First-principles data

Al2CS [R3m], (11-20) surface, 6.9 Å film / PBE / surface energy: 1.2 J m⁻²
scandium indium nitride (Sc4InN5) [C2/m, #12] / PET-MAD-S 1.6 (machine-learned potential) / bulk modulus K: 189 GPa
Ti-Mo-Co compound TiMoCo6 [P-6m2, #187] / r2SCAN / unit cell dimension a: 5.036 Å / cell parameter along the c axis: 4.056 Å
wurtzite MgO [P63mc], (10-10) surface, 8.6 Å film / MS2 (remark: doubtful: it includes the strain energy of another functional's geometry) / surface energy: 1.5 J m⁻² [measured: MgO (phase not stated): surface energy = 1.2 J/m² (single crystal, 77 K, approximate mean effective surface energy to initiate cleavage, pre-cracked and tested at -196 C, double-cantilever beam cleavage)]
sodium silver lithium sulfide (NaAg3Li4S4) [P-43m, #215] / HSEsol (remark: doubtful: it includes the strain energy of another functional's geometry) / mixing enthalpy with respect to F-43m NaLiS and F-43m AgLiS: 1.374 meV atom⁻¹
K3S2O [P3, #143] / PBE / electron band mass: 0.49 m0
ZnSnO3 (zinc metastannate) [R32, #155], substitutional Ag on the Zn site, 25% Ag / PBE / total spin magnetic moment of the cell: 1 μ_B / largest atomic spin magnetic moment: 0.382 μ_B
gallium aluminum nitride (Ga5AlN6) [Cm, #8], neutral missing Ga atom (site 4 of 5), 36-atom cell, from the pure elements / PBEsol / formation energy: 7.6 eV